Computed values

At the r2SCAN+SOC level, HfCoGa2 (Cmcm) (+2% biaxial strain in the (100) plane) shows a density of electronic states g(E) within roughly 0.2 eV on either side of the Fermi level of 0.395 states/eV per atom. According to r2SCAN+rVV10, NbMn2Te6 (C2/m) (+1.6% biaxial strain in the (010) plane) has a density of electronic states g(E) within roughly 0.2 eV on either side of the Fermi level of 0.601 states/eV per atom, a near-E_F spin polarization of 6.12 % and a largest atomic spin magnetic moment of 3.400 μB. At the r2SCAN level, MoIr2Co (Ama2) (+2% uniaxial strain along [100]) shows a density of electronic states g(E) within roughly 0.2 eV on either side of the Fermi level of 0.541 states/eV per atom, a near-E_F spin polarization of 1.53 %, a largest atomic spin magnetic moment of 1.607 μB, an energy relative to the unstrained structure of 8.033 meV per atom and a uniaxial stress σ (positive in tension) of 9.410 GPa. At the PBEsol level, Co2Ir (I4/mcm) shows a density of electronic states g(E) within roughly 0.2 eV on either side of the Fermi level of 1.431 states/eV per atom, a near-E_F spin polarization of -36.13 % and a largest atomic spin magnetic moment of 1.617 μB. At the vdW-DF-C09 level, Ta2TiSiC4 (P3m1) (+1% biaxial strain in the (10-10) plane) shows a density of electronic states g(E) within roughly 0.2 eV on either side of the Fermi level of 0.488 states/eV per atom. According to WC, Mo3NbCN3 (Amm2) (on the lattice of Zr3NbCN3) has a density of electronic states g(E) within roughly 0.2 eV on either side of the Fermi level of 0.743 states/eV per atom. According to r2SCAN+rVV10, Y4Ru4Ga (C2/m) has a density of electronic states g(E) within roughly 0.2 eV on either side of the Fermi level of 0.741 states/eV per atom. According to WC, ZrPdAuTl (F-43m) has a density of electronic states g(E) within roughly 0.2 eV on either side of the Fermi level of 0.430 states/eV per atom and a mean magnitude of the group velocity on the Fermi surface of 6.107 10⁵ m/s.